Computed values

At the DD-PBE0 level, F-doped amorphous In-Zn-O (one F_O, In:Zn = 1:1) (on a fourfold-coordinated O site with In neighbors at 2.10, 2.14, 2.17 and 2.18 Å in the defect-free host) (remark: a learned potential made the glass; not checked against measurements; one site in one model) shows a Fermi level, counted upwards from the conduction band minimum, at which the ion takes two electrons and parts into a neutral O vacancy and a distant ion (charge +1) of 0.32 eV. At the r²SCAN+rVV10 level, Al/H co-doped ZrO2 (antipolar o-phase, Pbca, 3.12% Al on cation sites, 1.56% H on anion sites) (fully relaxed, single Zr31AlO63H SQS) (remark: not checked against measurements) shows an energy difference from the polar Pca2_1 phase, E − E(Pca2_1) of -5.5 meV per formula unit. At the hybrid DFT (HSE06) level, a Mo substitutional on Sn in rutile stannic oxide [P42/mnm, no. 136] (charge +1, spin 1/2, about D2h symmetry, nucleus: O with 1 Mo at 1.95 Å and 2 Sn at 2.15 Å, 1.95 Å from the atom with the most spin, mean of 2 alike) shows an isotropic hyperfine interaction with the oxygen-17 nucleus of 2.68 MHz, an electron–nuclear dipolar coupling constant T for ¹⁷O (A∥ = A_iso + 2T) of 1.51 MHz, a ¹⁷O C_Q of 3.81 MHz, an EFG asymmetry parameter η of 0.01, a Voronoi atomic spin population ρ of -0.011 electrons and a s contribution to the site's PAW-sphere spin magnetisation of -0.001 electrons. According to DFT (r2SCAN), Zn2SnO4 (P4122) with Sb on 25% of the Sn sites (3.1×10²¹ cm⁻³) (periodic array of neutral dopants, at the undoped r2SCAN lattice, no spin-orbit coupling) (remark: not checked against measurements) has a Fermi level relative to the conduction band minimum of 1.784 eV. According to DFT (r2SCAN), Zn_i in amorphous Y2O3 (q = +2, average of the lowest-energy sites of the cells) (remark: this method missed its lab check; a learned potential made the glass) has a NN distance around Zn of 1.88 Å. At the hybrid DFT (HSE06) level, Ca on Ga's site in luzonite Ga3AlAs4 [P-43m] (an ordered alloy) (remark: unreliable, as a larger cell changes the relaxation energy greatly; not checked against measurements) shows a relaxation energy for electron capture in charge state 0 of 0.21 eV and a mean phonon energy ħω for electron capture at q = 0 of 21 meV. According to r²SCAN+rVV10 on r²SCAN geometries, one extra Fe atom in 7% F fluorosilicate glass (SiOF) (q = +3, midgap Fermi level, mean over the most stable site in each supercell) (remark: not checked against measurements; the glass is a bond-switching model) has a formation energy in the Fe-rich limit (bulk Fe reference) of 8.18 eV and an E_sol vs. isolated Fe atom of 3.30 eV. At the RPBE + harmonic transition-state theory on rescaled rev-vdW-DF2 geometries and vibrations level, outward fluorine transport at the (110)-oriented rhodium surface (areal density 1.6 F atoms/nm², from the strongest binding site no more than 2.15 Å below the surface to the strongest one on it) (remark: not checked against measurements; a host atom moved far off its site; the saddle leads to a state with a displaced host atom) shows a log₁₀[k(200 °C)/s⁻¹] of 9.5, a log₁₀[k(300 °C)/s⁻¹] of 10.1 and a log₁₀[k(400 °C)/s⁻¹] of 10.5. According to G0W0@ωB97X-D3(BJ)//ωB97X-D3(BJ), gaseous GaF2I (name: difluoroiodogallium) (remark: not checked against measurements) has a vertical ionization energy from occupied level 8 (counted from the HOMO, degenerate levels as one) of 28.4 eV and a vertical ionization energy from occupied level 9 (counted from the HOMO, degenerate levels as one) of 36.2 eV. According to RPBE ΔSCF on r²SCAN+rVV10 geometries, an F atom (bonded to Pt of the surface; one of 2 alike) of reacted NF3 (split into FN (on Pt) and 2 × F (on Pt)) on uncovered (111) face of platinum (adsorbed at a surface density of 0.94 × 10¹⁴ per cm²) (remark: its lab check passed, but had no case like this; other products may be lower) has a F 1s core-level binding energy relative to E_F (calibrated against one experimental peak) of 681.44 eV. At the hybrid DFT (HSE06) level, Os on Al's site in wurtzite AlN [P63mc] (charge +3, spin 1, about C3v symmetry, nucleus: Al with 4 N at 1.86 to 2.01 Å, 3.23 Å from the atom with the most spin, mean of 3 alike) shows an aluminum-27 nuclear quadrupole coupling eQV_zz/h of 11.6 MHz, an EFG asymmetry parameter η of 0.06, a Voronoi atomic spin population ρ of 0.012 electrons, a s contribution to the site's PAW-sphere spin magnetisation of 0.001 electrons, a p-projected spin magnetization within the atom's PAW sphere of 0.006 electrons and a N_d↑ − N_d↓ in the atom's PAW sphere of 0.003 electrons. According to HSE06-D3//r²SCAN+rVV10, RuCp2 adsorbed on GaAs(100)-(2×2), ending in As dimers with one H each (coverage 0.78 × 10¹⁴ cm⁻², molecular state) (remark: not checked against measurements) has an adsorbate binding energy E_b (more negative = stronger binding) of -0.84 eV. At the PBEsol on r²SCAN geometries level, vacancy-mediated migration of Cu in TiSi (titanium monosilicide) [Pnma, no. 62] (on the Ti site, paired with a V_Ti, axes b < c < a, rich limits from the pure elements or spontaneous vacancy formation, competing phases ignored) (remark: the same calculation in r2SCAN missed its lab check; diffusion in real samples may be far faster) shows a diffusion activation energy at the equilibrium vacancy concentration under Ti-rich conditions of 6.35 eV and a diffusion activation energy at the equilibrium vacancy concentration under Si-rich conditions of 4.64 eV. According to RPBE ΔSCF on r²SCAN+rVV10 geometries, an F atom (in C4F2; bonded to C; F-C 1.38 Å) of reacted hexafluorobutadiene (split into 4 × F (on Ta) and C4F2 (on Ta)) on uncovered (110) face of tantalum (adsorbed at a surface density of 0.81 × 10¹⁴ per cm²) (remark: its lab check passed, but had no case like this; other products may be lower) has a F 1s core-level binding energy relative to E_F (calibrated against one experimental peak) of 685.26 eV. According to hybrid DFT (HSE06), N substituting for O near the a-SiO2/a-InGaZnO4 interface (mixed Ga/In/Zn coordination (1/1/1), 6.5 Å inside a-InGaZnO4 from interface 1) (remark: one site in one model; a metastable level; the glass itself may hold the carrier; includes a wider rearrangement of the stack; its depth differs with its charge; this method missed its lab check; includes rebonding) has a vertical charge transition level above the VBM of amorphous InGaZnO4 (charge +1 → +2) of 0.02 eV, a Franck-Condon shift in the final state of the +1 → +2 charge transition of 2.44 eV and a configuration-coordinate difference ΔQ between the +2 and +1 charge states of 17.0 amu^½ Å. At the ωB97M-V/SMD//B3LYP-D4 with no outer waters level, Mn(H3SiO4)(H2O)5²⁺ (aq) (octahedral, quintet, ligand bound by 1 O, protonated at O ×3; ligand, in any protonation state: silicate) shows a HOMO level of -11.117 eV, a lowest virtual orbital energy ε_L (possibly a diffuse state) of -1.884 eV, a continuum solvation free energy ΔG_solv of -921.1 kJ mol⁻¹ and an electric dipole moment μ (centre-of-mass origin) of 14.88 D.